DFT results

Calculations on ZrTiCoSi2 (I-4m2) with r2SCAN yield a polycrystalline shear wave velocity of 3.345 km s⁻¹ and a Debye temperature from elastic constants of 448.6 K.
With r2SCAN, we obtain for RuCoCuAl (P4mm) a DOS within ~0.2 eV of E_F of 0.737 states/eV per atom, a mean Fermi velocity ⟨v_F⟩ of 3.249 10⁵ m/s, a spin polarization P close to the Fermi level of -63.66 % and a largest local magnetic moment (spin contribution) of 1.360 μ_B.